Q: What does RPBE + transition-state theory with r2SCAN vibrations give for AlZr [Cmcm] (0.2 at.% excess Al) (remark: the same calculation in r2SCAN missed its lab check on diffusion in compounds; a lower path may exist)?
A: The local Arrhenius slope at 300 °C, as an activation energy, of the net-transport (not tracer) diffusivity of Zr in the b direction is 3.66 eV, the log10 D_Zr (cm²/s) at 100 °C, ∥ b, net transport, not tracer is -53.0, the log10 D_Zr (cm²/s) at 300 °C, ∥ b, net transport, not tracer is -35.8 and the log10 D_Zr (cm²/s) at 400 °C, ∥ b, net transport, not tracer is -31.0.

Q: What does LAK + Boltzmann transport with a constant mean free path give for Sr5Sn3 [I4/mcm] (r2SCAN structure) (remark: the same calculation in r2SCAN missed its lab check; the structure isn't fully relaxed; its Fermi surface is small, so slight doping could change this greatly; a component's sign depends on the scattering that is assumed)?
A: The ordinary R$_H$ at 295 K (H ∥ a, low-field limit, negative if electron-like) is -135 ×10⁻¹⁰ m³/C, the ordinary weak-field Hall coefficient at 295 K with the field along the c axis (negative for electron-like carriers) is -37.3 ×10⁻¹⁰ m³/C and the orientationally averaged weak-field ordinary Hall coefficient at 295 K is -103 ×10⁻¹⁰ m³/C.